Computed values

YNbO$_{4}$ (No. 65) by PBE -> calculated density 5.045 g/cm^3, average distance from each atom to its closest neighbor 2.035 Å, unit cell dimension a 6.948 Å, b-axis length 7.180 Å, length of lattice vector c 3.244 Å, mean bond length between the Y site and its 6 nearest neighbours 2.254 Å; vs expt.: YNbO4 (C2/c): density 5.52 g/cm³
Cs$_{2}$HfCdBr$_{6}$ (No. 164) by PBEsol -> calculated density 5.180 g/cm^3, average distance from each atom to its closest neighbor 2.933 Å, unit cell dimension a 7.948 Å, length of lattice vector c 6.072 Å, mean bond length between the Cd site and its 8 nearest neighbours 2.999 Å
TaVGe$_{2}$Si$_{2}$ (No. 8) by PBEsol -> calculated density 8.371 g/cm^3, average distance from each atom to its closest neighbor 2.608 Å, unit cell dimension a 8.760 Å, b-axis length 3.245 Å, length of lattice vector c 6.510 Å, lattice angle β of the conventional cell 111.7 °
BaFeO$_{3}$ (No. 221), AFM, alternating (111) planes by PBEsol -> calculated density 6.787 g/cm^3, average distance from each atom to its closest neighbor 2.108 Å; vs expt.: BaFeO3 (perovskite type): density 6.303 g/cm³ (X-ray cell volume)
Nb2WCN2 (I4mm) by r2SCAN -> calculated density 10.41 g/cm^3, average distance from each atom to its closest neighbor 2.121 Å, unit cell dimension a 3.101 Å, length of lattice vector c 13.59 Å, mean bond length between the W site and its 6 nearest neighbours 2.257 Å
NiCo$_{3}$Si$_{4}$ (No. 146) by PBE -> calculated density 6.572 g/cm^3, average distance from each atom to its closest neighbor 2.325 Å, unit cell dimension a 6.277 Å, length of lattice vector c 7.727 Å, mean bond length between the Ni site and its 13 nearest neighbours 2.545 Å
GeZr$_{3}$O$_{8}$ (No. 25) by LDA -> calculated density 6.155 g/cm^3, average distance from each atom to its closest neighbor 1.951 Å, unit cell dimension a 3.501 Å, b-axis length 7.000 Å, length of lattice vector c 5.222 Å, mean bond length between the Ge site and its 8 nearest neighbours 2.168 Å
Hf$_{2}$ZrNbO$_{8}$ (No. 115) by PBE -> calculated density 8.280 g/cm^3, average distance from each atom to its closest neighbor 2.061 Å, unit cell dimension a 3.592 Å, length of lattice vector c 10.40 Å, mean bond length between the Nb site and its 4 nearest neighbours 2.045 Å